DFT results

formula	space group	functional	remark	energy of mixing from NaMg2InSe4 and NaMg2InS4 in the I-42m structure [meV/atom]
NaMg2InSeS3	Cm	r2SCAN+D3(BJ)	doubtful: it includes the strain energy of another functional's geometry	1.813